amorphous Ga-Zn-O with Ga:Zn = 1:2, Zn atom (bonded to 4 O; 2.51 Å from the defect) at interstitial H (charge +1; as a hydroxyl; nearest metals Ga at 2.4 Å, Zn at 2.5 Å, Zn at 2.6 Å, Zn at 2.8 Å and Ga at 2.9 Å)
functional: LAK on r2SCAN geometries
remark: such values missed their lab check; a learned potential made the glass; includes a lasting rearrangement of the glass
quadrupole coupling C_Q of ⁶⁷Zn: -25.1 MHz

a-GeSe<sub>2</sub>, one CH4 molecule, lowest-energy interstitial site of one cell, centre 1.9 Å from the nearest pristine host atom, shortest contact with the host H···Se 2.99 Å
functional: rev-vdW-DF2 on r2SCAN+rVV10 geometries
remark: not checked against measurements; a learned potential made the glass; counted from a lower form of the glass
solution energy (from the free gas, negative if bound): -0.24 eV

Si(100)-(2×1), with one H on each dimer atom, band of the Mo-O stretch of O bonded to Mo (one mode per cell) at the reacting site after the step Si-H* + MoOCl4 → Si-MoOCl3* + HCl, 1.2 nm² cell
functional: rev-vdW-DF2
remark: the product may have lower forms
harmonic wavenumber: 981 cm-1

theta-TaN, C–vacancy pair moving on the N sublattice, path: the lowest for long-range travel within one plane
functional: RPBE
remark: a doubtful electronic state; not checked against measurements
migration barrier: 4.07 eV

bare AlN(10-10), ordered monolayer of the phosphonic acid C11H25O3P (R-PO(OH)2 → RPO3H* + H*, R = undecyl, H* on a surface anion), 2.59 molecules per nm², 2 per cell
functional: rev-vdW-DF2
remark: not checked against measurements; protons moved, so the layer isn't quite the equation's product
reaction energy per molecule (from the uncoated surface and the gas, negative if favourable): -7.11 eV
reaction energy per area (from the uncoated surface and the gas, negative if favourable): -18.4 eV/nm²

HfSiO<sub>4</sub> in No. 141, pair made of an Al dopant on a Si site and a F dopant on an O site (Al<sub>Si</sub>–F<sub>O</sub>), charge 0, Cs symmetry, local vibrational mode: the only one, in a phonon gap
functional: r²SCAN
remark: its lab check passed, but had no case like this; may lie within the host's longitudinal optical band
harmonic wavenumber: 585 cm-1

heavily nitrogen-doped ZnTe (F-43m, 1.1×10²¹ dopant atoms/cm³ on 6.25% of the tellurium sites), non-SOC calculation, ordered array of charge-neutral dopants, undoped r2SCAN+rVV10 cell parameters
functional: r²SCAN
remark: the same calculation in HSE06 missed its lab check
rise of the absorption edge (undoped host with as many holes in rigid bands): 0.454 eV
optical effective mass (undoped host with as many holes in rigid bands): 0.543 m_e
unscreened plasma energy (undoped host with as many holes in rigid bands): 1.68 eV

Ga3≡N• dangling bond near the Si$_{3}$N$_{4}$/polar GaN interfaces, 0.9 Å into the GaN from interface 2, the N face, (000-1), of GaN against Si3N4, total charge 0, reaction: N• + H2 → N-H + H
functional: HSE
remark: one path at one site in one model; an end point may not be fully relaxed; not checked against measurements
reaction energy from separated reactants to separated products: -0.37 eV

WSi2 in I4/mmm, Cl migration by the interstitial mechanism, in the slowest direction, along [001]
functional: r2SCAN+rVV10 + harmonic transition-state theory on rescaled r2SCAN geometries and vibrations
remark: not checked against measurements; most of the impurity would be trapped at vacancies, so a measured diffusivity would be lower
log10 of the diffusivity in m²/s (100 °C): -31.8
log10 of the diffusivity in m²/s (400 °C): -20.0
log10 of the diffusivity in m²/s (800 °C): -14.5
activation energy of diffusion (Arrhenius slope at 400 °C): 1.96 eV
log10 of the diffusion prefactor D0 in m²/s (400 °C): -5.3

α-cristobalite SiO2(101) with 4.9 single silanols per nm², band of the Si-O stretch of OH bonded to Hf and Si (one mode per cell) at the reacting site after the step Hf-O-H* + HfCl4 → Hf-O-HfCl3* + HCl (earlier: HfCl4 binds at O-H and loses Cl as HCl, then H2O replaces the grafted group's Cl with OH, releasing HCl (three times)), 1.6 nm² cell
functional: r2SCAN+rVV10
remark: not checked against measurements; the product may have lower forms; less sure, as it couples to atoms that were held
infrared intensity (per cell, field normal to the surface): 6.4 km/mol

a-Ti<sub>30</sub>W<sub>45</sub>N<sub>25</sub>, simulated melt quench, clamped nuclei
functional: r2SCAN + Kubo-Greenwood on PBEsol geometries
remark: this method missed its lab check on glasses; its elements have begun to separate, so it may depend on the cell's size; a learned potential made the glass
residual resistivity: 187 μΩ cm

gaseous SnH3(iPr), name: trihydrido(isopropyl)tin
functional: binary-encounter-Bethe (BEB) theory on G0W0 levels//ωB97X-D3(BJ)
remark: not checked against measurements
total electron-impact ionization cross section at 10 eV: 0.0267 Å²
total electron-impact ionization cross section at 12 eV: 0.484 Å²
total electron-impact ionization cross section at 15 eV: 2.29 Å²
total electron-impact ionization cross section at 20 eV: 5.89 Å²
total electron-impact ionization cross section at 30 eV: 10.7 Å²
total electron-impact ionization cross section at 50 eV: 14.0 Å²

a-SiOCN containing 11 at.% H (Si<sub>40</sub>O<sub>40</sub>N<sub>18</sub>C<sub>10</sub>H<sub>14</sub> cell), reaction Si-N + CH3OH → Si-OCH3 + H-N of one molecule with one Si-N bond, average of 3 typical bonds
functional: rev-vdW-DF2 on r2SCAN+rVV10 geometries
remark: the same calculation in r2SCAN+rVV10 missed its lab check on reaction energies; the glass is a bond-switching model; at some sites the attacked bond doesn't fully break
reaction energy (from the free gas and the empty glass, negative if favourable): 1.28 eV

ZrC in No. 225, vacancy-mediated Au diffusion, occupying the Zr lattice site, associated with a missing Zr atom
functional: r²SCAN
remark: this method missed its lab check; an upper bound; a lower path may be missing
activation energy of diffusion at a fixed vacancy concentration: 2.23 eV

monoclinic HfO<sub>2</sub> in No. 14, pair made of a Sr dopant on a Hf site and a Ta dopant on a Hf site (Sr<sub>Hf</sub>–Ta<sub>Hf</sub>), charge 0, spin 1/2, about C1 symmetry, nucleus: Hf with 7 O at 2.02 to 2.46 Å, 2.03 Å from the atom with the most spin
functional: PBEsol on HSE06 geometries
remark: the isotropic part lacks core polarization
isotropic ¹⁷⁷Hf hyperfine coupling a: -16.4 MHz
axial ¹⁷⁷Hf hyperfine coupling b (A∥ = a + 2b): -0.68 MHz

InSb (F-43m) with C on 3.12% of the Sb sites (4.5×10²⁰ cm⁻³), periodic array of neutral dopants, at the undoped r2SCAN+rVV10 lattice, no spin-orbit coupling
functional: LAK on r2SCAN geometries
remark: not checked against measurements
number of free holes per dopant: 1

the reaction SiH3Br* → SiH2Br* + H* on Si-terminated HfSi(210) (axes b < c < a)
functional: rev-vdW-DF2
remark: not checked against measurements
reaction energy (each species adsorbed separately): 0.03 eV

first transition state (TS1) for NH<sub>2</sub>O⁻ attack on Si(OSiH<sub>3</sub>)<sub>2</sub>(OH)-OSiH<sub>3</sub> (a cluster representing SiO<sub>2</sub>) leading to Si–O bond rupture in water, 3 further explicit waters, etchant at 1 mol/L, associative path; at this point: Si-O forms and 2 H transfers
functional: B3LYP-D4/C-PCM
magnitude of the imaginary frequency: 123 cm-1

bare Rh(111) surface, band of the skeletal bend at B bonded to two F and two Rh (mixed with the antisymmetric Rh-B stretch of B bonded to two F and two Rh; the lower in wavenumber of 2 such; one mode per cell) at the reacting site before the step F* + BF2* → BF3 (earlier: BF3 dissociates at its bond to F), A<sub>cell</sub> = 1.0 nm²
functional: r2SCAN+rVV10
remark: not checked against measurements
infrared intensity (per cell, field normal to the surface): 0.6 km/mol

one adsorbed Al atom at a B-type step (triangular microfacet) of Al(111) with an alternating Al–Mg step edge
functional: transition-state theory on PBEsol with r2SCAN+rVV10's prefactor
remark: the same calculation in r2SCAN+rVV10 missed its lab check on barriers; the added element's arrangement is assumed
rate per path of descending the step by a hop (25 °C): 1.6 s⁻¹
rate per path of descending the step by a hop (100 °C): 550 s⁻¹
rate per path of descending the step by a hop (250 °C): 420000 s⁻¹
rate per path of descending the step by a hop (400 °C): 1.7e+07 s⁻¹

Ruddlesden-Popper Sr5Ti4O13, (001) film clamped to the lattice of LaNiO3, space group Ccce, the ideal Ruddlesden-Popper cell's axes a ≤ b
functional: DFT-LDA
remark: the same calculation in PBEsol on the r2SCAN+rVV10 structure missed its lab check
optical permittivity along a: 5.94
optical permittivity along b: 5.94
optical permittivity along c: 5.62

substitutional Cl on the O site in amorphous In-Ga-O (In:Ga = 1:5), E<sub>F</sub> at the CBM, chemical potentials referenced to ½Cl<sub>2</sub> and ½O<sub>2</sub>
functional: DD-PBE0
remark: a learned potential made the glass; not checked against measurements; some of its traps are shallow in r2SCAN, and may ionise in a larger cell
standard deviation over sites of the formation energy (charge -1): 0.61 eV

amorphous In-Zn-O with In:Zn = 1:2, O atom (bonded to 2 In and 3 Zn; 3.96 Å from the defect) at an O vacancy (charge 0; the missing O was bonded to 2 In and 1 Zn; nearest metals Zn at 1.6 Å, In at 1.7 Å, In at 1.8 Å, In at 3.3 Å and Zn at 3.6 Å)
functional: LAK on r2SCAN geometries
remark: such values missed their lab check; a learned potential made the glass
quadrupole coupling C_Q of ¹⁷O: 1.98 MHz

α-GaN, pair made of a B dopant on a Ga site and the Ga self-interstitial (B<sub>Ga</sub>–Ga<sub>i</sub>), charge 0, Cs symmetry, local vibrational mode: the 3rd highest of 4, in a phonon gap
functional: PBEsol at r2SCAN's lattice
remark: its lab check passed, but had no case like this
harmonic wavenumber: 413 cm-1

Ge(111), with one H on each top Ge atom, etch step (*Ge)SiHCl2 → *GeH + SiCl2(g) (SiCl2 leaving), 1.25 nm² cell
functional: transition-state theory on HSE06-D3(BJ)//r2SCAN+rVV10
remark: r2SCAN+rVV10 missed its lab check on barriers
log10 of the rate constant of crossing the barrier in s⁻¹ (25 °C): -22.4
log10 of the rate constant of crossing the barrier in s⁻¹ (250 °C): -7.1
log10 of the rate constant of crossing the barrier in s⁻¹ (600 °C): 1.0

lone Au atom adsorbed on Ag(111) with both in-plane lattice constants expanded by 3%
functional: transition-state theory on RPBE with r2SCAN+rVV10's prefactor
remark: not checked against measurements; only a scale, as the barrier is under 3 kT
rate per path of hopping in the easiest direction (100 °C): 8.7e+10 s⁻¹
rate per path of hopping in the easiest direction (250 °C): 1.9e+11 s⁻¹
rate per path of hopping in the easiest direction (400 °C): 2.9e+11 s⁻¹

CH<sub>2</sub>CHCH* → CHCHCH* + H*, Al/Cu-terminated η2-CuAl(001), axes b < c < a
functional: harmonic transition-state theory on optB88-vdW//rev-vdW-DF2
remark: the same calculation in rev-vdW-DF2 missed its lab check on barriers
log10 of the forward rate constant in s⁻¹ (200 °C): 2.3
log10 of the forward rate constant in s⁻¹ (300 °C): 4.2
log10 of the forward rate constant in s⁻¹ (400 °C): 5.4
log10 of the backward rate constant in s⁻¹ (300 °C, per site at unit coverages): 5.7

gas-phase ligand exchange between HfH<sub>3</sub>(CH<sub>3</sub>O) and SiH<sub>4</sub> to form HfH<sub>4</sub> and SiH<sub>3</sub>OCH<sub>3</sub>
functional: PBE0-D3(BJ)//ωB97X-D3(BJ)
remark: not checked against measurements
reaction enthalpy at 298 K: 142.9 kJ/mol

MgZnO<sub>2</sub> in No. 26, Li dopant on a Zn site (Li<sub>Zn</sub>), alloy with an ordered atomic arrangement
functional: HSE
remark: a lower state may be missing; a further charge may be stable; not checked against measurements
highest stable charge: 1 e
lowest stable charge: -1 e

monoclinic ZrO<sub>2</sub>, Pb dopant on a Zr site (Pb<sub>Zr</sub>), charge +1, spin 1/2, about C1 symmetry, nucleus: O with 2 Zr at 2.08 to 2.13 Å, 1 O at 2.31 Å and 1 Pb at 2.49 Å, with the most spin
functional: HSE
isotropic ¹⁷O hyperfine coupling a: -50.9 MHz
axial ¹⁷O hyperfine coupling b (A∥ = a + 2b): -86.4 MHz
quadrupole coupling eQVzz/h of ¹⁷O: -10.5 MHz
field-gradient asymmetry η: 0.29
net spin on the atom (in its Voronoi cell): 0.553 electrons
net s spin on the atom (in its PAW sphere): 0.010 electrons

clean TiN(100) surface, ordered monolayer of the alcohol C4H10O (R-OH → RO* + ½ H2, R = butyl), 3.2 × 10¹⁴ molecules/cm², 2 per cell
functional: rev-vdW-DF2
remark: this kind of calculation missed its lab check; such changes were mostly too negative
change in work function on coating: 0.03 eV

SiC in No. 186, 6H, tensile loading ∥ [2-1-10], uniaxial stress state
functional: r²SCAN
distance between the Si-C neighbours that the load stretches most (at 0% tensile strain): 1.886 Å
distance between the Si-C neighbours that the load stretches most (at 1% tensile strain): 1.894 Å
distance between the Si-C neighbours that the load stretches most (at 2.5% tensile strain): 1.907 Å
distance between the Si-C neighbours that the load stretches most (at 5% tensile strain): 1.930 Å
distance between the Si-C neighbours that the load stretches most (at 7.5% tensile strain): 1.955 Å
distance between the Si-C neighbours that the load stretches most (at 10% tensile strain): 1.981 Å